Simulation summary

Si: the Si(001) surface with 1 B, 1 P and 3 H added, and 1 Si removed, structure 93ce38 by r²SCAN -> ΔE vs. initial structure -1.51 eV